First-principles data

According to HSE06 (partly with r2SCAN force constants) + T-matrix and Boltzmann transport, interstitial Cu in wurtzite ZnO (P63mc) (charge +1, no free-carrier scattering, 1e20 defects/cm³) (remark: the same calculation in r2SCAN missed its lab check on dopants that give free carriers; the defect's scattering is probably a little low) has a lattice thermal conductivity at 300 K (perpendicular to c) of 32.4 W/(m K) and a lattice thermal conductivity at 300 K (along c) of 33.9 W/(m K).